Calculated properties

## the reaction CH2N(C)CH2* → CH2NC* + CH2* on Ni-terminated δ-Ni2Si(100) (axes b < a < c)
harmonic transition-state theory on rev-vdW-DF2 results
remark: this method missed its lab check on barriers
log10 of the forward rate coefficient in s⁻¹ at 200 °C: 2.3
log10 of the forward rate coefficient in s⁻¹ at 300 °C: 4.4
log10 of the forward rate coefficient in s⁻¹ at 400 °C: 5.9
log10(k_rev/s⁻¹) at 300 °C, per site at unit coverages: 0.1

## bare Mo(110), O atom (in MoO2; bonded to Mo, and to 2 Mo of the surface) of the adsorbed product of the step MoO2Cl* → MoO2* + Cl* (earlier: MoO2Cl2 dissociates at its bond to Cl), coverage 0.89 per nm²
r²SCAN ΔSCF on r²SCAN+rVV10 geometries results
remark: not checked against measurements; the product may have lower forms
O 1s binding energy shift relative to O bonded to Mo in gas-phase MoO2Cl2 (work function of the adsorbate-free surface added): -3.55 eV
initial-state contribution to the O 1s core-level shift relative to O bonded to Mo in gas-phase MoO2Cl2, with the work function of the adsorbate-free surface added: -0.50 eV
screening term in ΔEB(O 1s) relative to Mo-bound O in MoO2Cl2(g), with the adsorbate-free work function φ added to the Fermi-referenced EB: -3.05 eV

## initially clean MgO(100) with 2.8 nm⁻² of O replaced, each by 2 Cl, reaction O(surface) + 2 HCl(g) → 2 Cl(surface) + H2O(g), 1.41 nm² surface cell
RPBE//r²SCAN+rVV10 results
remark: not checked against measurements; a rebuilt layer, which a real surface needn't reach
mean reaction energy between zero coverage and this coverage: -0.68 eV
ΔEr averaged over the coverage interval starting at 0.7 nm⁻² and ending at this coverage: -0.76 eV

## ruthenium monosilicide (RuSi) (Pm-3m, cubic), freestanding nanowire (growth direction [100], diameter 0.57 nm), wire stoichiometry Ru3Si3, 6 atoms in the 1D unit cell, temperature 300 K, axial current flow
RPBE on rescaled r²SCAN geometries results
remark: not checked against measurements
ballistic Landauer conductance: 2.40 G₀
conductance per unit cross-section in the ballistic limit: 0.712 ×10¹⁵ S/m²
bulk-normalized ballistic conductance per area: 1.60
relative conductivity σ/σ_bulk (constant-τ approximation, same τ for both): 0.707

## KAu3Sn3 (Pmmn), r2SCAN structure, axes a < b < c
r²SCAN with spin–orbit coupling + Boltzmann transport with a constant mean free path results
remark: not checked against measurements
relative resistivity change in a transverse magnetic field (orbital effect, averaged over three axes, B times mean free path of 100 T nm): 3.0 %
relative resistivity change in a transverse magnetic field (orbital effect, averaged over three axes, B times mean free path of 1000 T nm): 73 %
longitudinal orbital magnetoresistance Δρ/ρ at Bℓ = 100 T nm, averaged over three axes: 1.2 %
longitudinal orbital magnetoresistance Δρ/ρ at Bℓ = 1000 T nm, averaged over three axes: 23 %

## gallium–scandium co-doped tetragonal Hf0.5Zr0.5O2 (P42/nmc), on 6.25% and 6.25% of cation sites respectively, with 3.12% of O sites vacant as compensation, relaxed lattice parameters and positions (zero stress), one Hf14Zr14Ga2Sc2O62 SQS, no configurational averaging
HSE06 on r²SCAN+rVV10 geometries results
remark: the same calculation in r2SCAN+rVV10 missed its lab check; a more distorted form of the stress-free polar phase is lower
relative energy (polar Pca2_1 phase = 0): -13.3 meV per formula unit

## OH-terminated amorphous SiO2 (4.1 OH nm⁻²), reaction O-H* + SiHCl3 → O-SiHCl2* + HCl, 1.45 nm² supercell, gas pressure 10 Pa
transition-state theory on r²SCAN+rVV10 results
remark: not checked against measurements; one patch of a glass that a learned potential made; the reference surface relaxed to a lower form; the slab has a lower form
EA (Arrhenius) for volatile product desorption at 250 °C: 0.37 eV
log10 of the product desorption prefactor in s⁻¹ (250 °C): 15.4
log10 k_des (k_des in s⁻¹) for the gaseous product at 250 °C: 11.9

## gas-phase dissociative electron attachment e⁻ + SiEtCl → SiEt + Cl⁻
PBE0-D3(BJ)//ωB97X-D3(BJ) results
remark: not checked against measurements
thermodynamic threshold energy at 0 K: 0.98 eV

## beta-silicon carbide, C-site O, 3C polytype, charge +1, spin 1/2, about Td symmetry, nucleus: Si with 4 C at 1.87 to 1.89 Å, 3.09 Å from the atom with the most spin, mean of 12 alike
r²SCAN on HSE06 geometries results
remark: the cell is far too small for this state; the isotropic part lacks core polarization
isotropic ²⁹Si hyperfine parameter A_iso: -2.04 MHz
anisotropic HF interaction constant b for ²⁹Si (defined by A∥ = a + 2b): -0.72 MHz

## the intermediate in the aqueous oxidation of the Si-Si bond of Si(OH)3-SiH3 (a cluster model of silicon) by H2O2 with HF, 3 further explicit waters, etchant at 1 mol/L, its parts already together, multistep oxidation; at this point: adduct
ωB97M-V/SMD//B3LYP-D4 results
bond order (Wiberg) of the Si–Si linkage to the departing fragment: 0.84
intrinsic atomic orbital partial charge on the central silicon atom: 1.52 e
IAO atomic charge on the departing Si atom: 0.28 e

## gaseous [Sn(OiPr)2]2
PBE0-D3(BJ) results
shortest centre–ligand Sn–O bond length: 1.993 Å
longest Sn–O distance from central atom to ligand: 2.182 Å
q_IAO of the central Sn: 0.92 e
Bader charge of the central Sn atom: 1.37 e
interatomic distance between the two central atoms: 3.524 Å

## interstitial H in a stack of amorphous Al2O3 between W(110) electrodes, 8.7 Å from the electrode's outer plane at interface 1, in the amorphous Al2O3, 8.8×10¹³ per cm²
DFT-r2SCAN results
remark: one site in one model; a lone defect's would differ; only one void was searched; not checked against measurements
ΔEf at the gate-electrode Fermi level, H2 molecules as reference: 1.30 eV

## vacant In site in freestanding monolayer InSe
rev-vdW-DF2 results
remark: a lower state was found; such values missed their lab check
E(+/2+) - E_VBM: -0.74 eV
E_CBM - E(+/2+): 2.20 eV
(+2/+1) transition level referenced to vacuum: -6.90 eV

## low-density a-InGaZnO4 model with ρ = 4.75 g·cm⁻³, In atom (bonded to 5 O at 2.10 to 2.15 Å), melt-quench model no. 2, without defects
DFT-r2SCAN results
remark: such values missed their lab check, which had only other elements; a learned potential made the glass
¹¹⁵In NMR quadrupolar coupling parameter C_Q: 160 MHz
EFG tensor asymmetry: 0.62

## gas-phase dissociation SiCl(OMe)2⁺ → SiCl(OMe)⁺ + OCH3
ωB97M-V//ωB97X-D3(BJ) results
remark: not checked against measurements
energy of dissociation at 0 K: 5.25 eV

## AlH2Br on Al-terminated Al3Ti(110)
RPBE//rev-vdW-DF2 results
remark: the same calculation in rev-vdW-DF2 missed its lab check on binding energies
G_ads (harmonic), 10 Pa, 200 °C: -0.13 eV
G_ads (harmonic), 10 Pa, 300 °C: 0.13 eV
G_ads (harmonic), 10 Pa, 400 °C: 0.39 eV

## Mg/Si co-substituted wurtzite GaN with cation-site fractions of 4.17% Mg and 4.17% Si, zero external stress, single Ga44Mg2Si2N48 SQS cell, concerted ferroelectric switching via layered hexagonal geometry
DFT-PBEsol results
remark: the same calculation in r2SCAN+rVV10 missed its lab check; real films switch at far lower fields
forward intrinsic coercive field (maximum-slope estimate from the switching path): 40.4 MV/cm
Ec,int from the path's maximum slope, backward direction: 40.9 MV/cm

## (111) facet of CdF2, reaction Cd* + 2 F* + Hhfac(g) → Cd vacancy + CdF(hfac)(g) + HF(g) at a top Cd atom (originally bonded to 7 F), 1.50 nm² surface cell
RPBE//r²SCAN+rVV10 results
remark: r2SCAN+rVV10 missed its lab check on which materials etch
overall ΔE per removed atom: 2.21 eV

## Cl-covered Ge(001)-2×1, reaction SiH4(g) + Cl* → H* + SiH3Cl(g) (exchange with a surface group; the two bonds swap partners) at a surface Ge atom, 2.56 nm² cell
ωB97M-V//r²SCAN+rVV10 results
remark: not checked against measurements
transition-state energy relative to the adsorbed state: 1.28 eV
saddle-point energy relative to the separated reactants: 1.11 eV
reverse activation barrier measured from the adsorbed final state: 1.68 eV
overall reaction barrier, maximum energy rise from any state to a subsequent state, including product desorption: 1.28 eV

## bare GaN(11-20) surface, reaction Mg (adatom) + Ga (top layer) → Mg (top layer) + Ga (adatom) (an adatom's exchange into the top layer), 1.14 nm² surface cell
r²SCAN+rVV10 results
remark: not checked against measurements
net energy change on reaction, ΔE: -0.78 eV

## reaction TaCl5* + SiI3* → TaCl4* + SiClI3* on the Si-terminated TaSi2(10-12) surface
harmonic transition-state theory on optB88-vdW//rev-vdW-DF2 results
remark: the same calculation in rev-vdW-DF2 missed its lab check on barriers; further bonds break past the saddle
log10 of the forward rate constant in site⁻¹ s⁻¹ at 200 °C and unit coverages: 3.5
log10 of the forward rate constant in site⁻¹ s⁻¹ at 300 °C and unit coverages: 5.0
log10 of the forward rate constant in site⁻¹ s⁻¹ at 400 °C and unit coverages: 6.1
log10(k_rev/s⁻¹) at 300 °C, per site at unit coverages: 12.6

## a shorted capacitor of wurtzite Al0.67Sc0.33N (0001) between SrO-ended SrMoO3(001) electrodes, 8 cation planes thick, ordered alloy with zigzag chains of the rarer cation, cubic perovskite SrMoO3 strained to fit the film, abrupt single-domain model
PBEsol with a finer k-mesh on r²SCAN+rVV10 geometries results
remark: the same calculation in HSE06 missed its lab check; an electrode reconstructed; sensitive to spin; carriers spilled into the film in r2SCAN+rVV10, so barriers and fields reflect a pinned band edge, not the interface
Φn (P pointing away from the interface): 1.54 eV
φBn at the interface where P points from the film into the electrode: -0.84 eV
hole Schottky barrier height with polarization pointing away from the interface: 0.25 eV
Schottky barrier for holes ΦBp (P toward the contact): 2.62 eV

## Mg/Hf co-substituted wurtzite GaN with cation-site fractions of 12.5% Mg and 12.5% Hf, relaxed lattice parameters and positions (zero stress), one Ga36Mg6Hf6N48 SQS, no configurational averaging
DFT (LDA) results
remark: not checked against measurements
square of the thickness-mode electromechanical coupling factor kt: 7.7 %

## amorphous oxide with a metal composition of In:Ga:Zn = 1:3:2, In atom (bonded to 5 O; 3.02 Å from the defect) at an O vacancy holding one H (charge -1; as H on metal; the missing O was bonded to 2 In, 1 Ga and 1 Zn; nearest metals Ga at 1.8 Å, In at 1.9 Å, Zn at 2.6 Å, In at 3.0 Å and Ga at 3.6 Å)
DFT-r2SCAN results
remark: such values missed their lab check, which had only other elements; a learned potential made the glass; it may ionize in a larger cell; metals trap two of the electrons, and in HSE06 such forms are almost never as stable as charge +1
¹¹⁵In NMR quadrupolar coupling parameter C_Q: -388 MHz
EFG tensor asymmetry: 0.64

## reaction NbBr5(g) + e⁻ → NbBr4⁺(g) + Br⁻(g) + e⁻
B2GP-PLYP-D3(BJ)//ωB97X-D3(BJ) results
remark: not checked against measurements
thermodynamic threshold energy at 0 K: 6.38 eV

## gaseous InMe2(OCH2CF3), name: dimethyl(2,2,2-trifluoroethoxo)indium
binary-encounter-Bethe (BEB) theory on Hartree-Fock orbitals with an ωB97M-V threshold results
remark: not checked against measurements
Maxwellian electron-impact ionization rate coefficient at Te = 2 eV: 2.5e-16 m³/s
Maxwellian electron-impact ionization rate coefficient at Te = 3 eV: 2.2e-15 m³/s
Maxwellian electron-impact ionization rate coefficient at Te = 5 eV: 1.6e-14 m³/s
Maxwellian electron-impact ionization rate coefficient at Te = 10 eV: 9.4e-14 m³/s

## reaction Al(CH3)2(Cp)* → Al(CH3)(Cp)* + CH3* on Al/Ni-terminated NiAl(110)
optB88-vdW//rev-vdW-DF2 results
remark: the same calculation in rev-vdW-DF2 missed its lab check
reaction barrier measured from the adsorbed reactant: 0.16 eV
transition-state energy referenced to the vapor-phase reactant: -0.95 eV

## wurtzite-structure AlN with 6.25% anion-site occupancy by oxygen and 2.08% charge-compensating metal-site vacancies, (0001) film at +3% biaxial strain, Al47N45O3 cell, single domain
DFT-r2SCAN results
remark: the same calculation in r2SCAN+rVV10 missed its lab check
piezoelectric strain coefficient d33,f of a clamped thin film, normal to the film plane: 7.49 pm/V

## clean W(110), ordered monolayer of the thiol C4H10S (R-SH → RS* + ½ H2, R = butyl), molecules packed at 4.04 per nm², 2 to a cell
r²SCAN+rVV10 on rev-vdW-DF2 geometries results
remark: not checked against measurements
per-molecule reaction energy ΔEr (from the uncoated surface and gaseous reactant, ΔEr < 0 favorable): -2.86 eV
work function of the surface without the monolayer: 5.02 eV

## rock salt Al0.67Sc0.33N with P on 8.33% of the anion sites, relaxed lattice parameters and positions (zero stress), one Al32Sc16P4N44 SQS, no configurational averaging
HSE06 on r²SCAN+rVV10 geometries results
remark: this method missed its lab check
theoretical energy gap (counting any defect levels): 1.34 eV

## amorphous oxide with a metal composition of In:Ga:Zn = 1:1:2, O atom (bonded to 1 In, 1 Ga and 1 Zn; 2.58 Å from the defect) at an O vacancy holding one H (charge -1; as H on metal; the missing O was bonded to 1 Ga and 2 Zn; nearest metals Zn at 1.6 Å, Zn at 1.9 Å, Ga at 2.0 Å, Zn at 2.9 Å and Ga at 3.3 Å)
DFT-r2SCAN results
remark: not checked against measurements; a learned potential made the glass; it may ionize in a larger cell; metals trap two of the electrons, and in HSE06 such forms are almost never as stable as charge +1; without the cell's charged background, about 0.2 eV higher per unit of positive charge; with the core hole its sign may differ
O 1s XPS binding energy shift (initial-state approximation) referenced to the mean of all O sites in the defect-free film: -0.40 eV
ΔEB(O 1s, initial state) with respect to the same site in the defect-free cell: 0.08 eV

## amorphous Ta2O5 with 4.7 OH per nm², reaction O-H* + MoO2Cl2 → O-MoO2Cl* + HCl at a full inhibitor layer of (dimethylamino)trimethylsilane (bound by SiMe3(NMe2) + H* → SiC3H9* + C2H7N; 3.9 per nm²), 1.27 nm² cell, gas at 10 Pa
transition-state theory on ωB97M-V//r²SCAN+rVV10 results
remark: not checked against measurements; from a constrained structure, not a true saddle; one patch of a glass that a learned potential made; the constraint may raise the top; the slab has a lower form; the true top may be higher; with estimated vibrations
lg(r_net / s⁻¹) per site, competing pathways excluded, T = 250 °C: -20.4
lg(r_net / s⁻¹) per site, competing pathways excluded, T = 400 °C: -16.2
lg(r_net / s⁻¹) per site, competing pathways excluded, T = 550 °C: -13.6